Simulation summary

According to r²SCAN+rVV10, V substituting for Cu in delafossite LaCuO2 (R-3m) (1 in 8) has a ΔE_sub of 0.00 eV.
According to r²SCAN, a neutral iridium-on-titanium antisite (Ir(Ti)) (site 1 of 2) in tetragonal Ir2TaTi5 (P-4m2) (supercell size: 32 atoms) has an avg. 1NN radial relaxation around the defect (+ outward, − inward) of -0.012 Å and a maximum host-atom displacement of 0.028 Å.
According to optB88-vdW, the orthorhombic ordered Na0.8Li0.2I(100) surface (Immm) (6.7 Å slab) has an E_vac − E_VBM of 5.25 eV.
According to PBEsol, the orthorhombic K2BC3N3(010) surface (Fdd2) (13.3 Å slab) has an E_surf of 0.19 J m⁻².
According to vdW-DF, tetragonal CoRhSr2Si2 (P-4m2) has a D(E) averaged from about 0.4 eV below to about 0.4 eV above E_F of 0.558 states/eV per atom.
According to r²SCAN, a neutral vacant hydrogen site (Va(H)) in cubic PdFr2H6 (Fm-3m) (supercell size: 36 atoms) has a net spin magnetisation per cell of 1 Bohr magnetons.
According to r²SCAN, the tetragonal IrFe4(110) surface (I4/m) (9.1 Å slab) has a calculated bandgap energy of 0.00 eV.
According to HSE06, a neutral Pd-on-Al antisite (4-fold site) in LaPd2Al2 (P4/nmm) (30-atom cell) has a D(E) averaged from about 0.4 eV below to about 0.4 eV above E_F of 0.558 states/eV per atom.
At the PET-OMat-S (machine-learned potential) level, tetragonal Mo3NbTa2 (P4/mmm) shows a softest optical mode frequency at q = 0 (negative if unstable) of 66.63 cm⁻¹.
According to rVV10, a neutral native sulfur interstitial (S(i)) in trigonal Mo3ZrS5Te3 (P3m1) (supercell size: 36 atoms) (remark: doubtful) has a net spin magnetisation per cell of 1.166 Bohr magnetons.
At the PBEsol level, germanium substituting for silicon (Ge(Si)) (next to 5 Si, 4 V and 1 W) in tetragonal W2V2TaSi10 (I4/mmm) (x_Ge = 5%) shows a D(E) averaged from about 0.4 eV below to about 0.4 eV above E_F of 0.287 states/eV per atom.
According to HSE06, the tetragonal PtTi2ScN(100) surface (I4/mcm) (5.7 Å slab) has a calculated bandgap energy of 0.00 eV.
At the N12 level, orthorhombic Ni3Co2V4 (Fmm2) (remark: doubtful: it includes the strain energy of another functional's geometry) shows a mixing energy relative to V4Co5 and V4Ni5 in the I4/mmm structure of 22.37 meV atom⁻¹.
At the r²SCAN+rVV10+SOC level, a neutral iridium-on-vanadium antisite (Ir(V)) (site 1 of 3) in tetragonal IrV7 (I4/mmm) (supercell size: 32 atoms) shows a D(E) averaged from about 0.4 eV below to about 0.4 eV above E_F of 0.811 states/eV per atom.
At the HISS level, the (110) surface of Sc5Ag4Zn (P4/mmm) (7.2 Å film) (remark: doubtful: it includes the strain energy of another functional's geometry) shows an E_surf of 1.34 J m⁻².
At the TM level, L12 Ni3Fe (Pm-3m) shows a D(E) averaged from about 0.4 eV below to about 0.4 eV above E_F of 0.772 states/eV per atom, a spin polarization near the Fermi level of -62.47 % and a largest single-site spin moment (m_max) of 2.921 Bohr magnetons. In experiments on Ni3Fe (Pm-3m), the ordered moment is 3 μB (for Fe, ordered alloy, approximate value, neutron scattering).